Computed values

| Compound | Symmetry | Method | Remark | Mixing energy relative to Pt and Au in the Fm-3m structure [meV atom⁻¹] |
|---|---|---|---|---|
| L12 PtAu3 | Pm-3m | GGA-PBE | doubtful: it includes the strain energy of another functional's geometry | 44.91 |
| tetragonal PtAu intermetallic | P4/mmm | RPBE | doubtful: it includes the strain energy of another functional's geometry | 105.6 |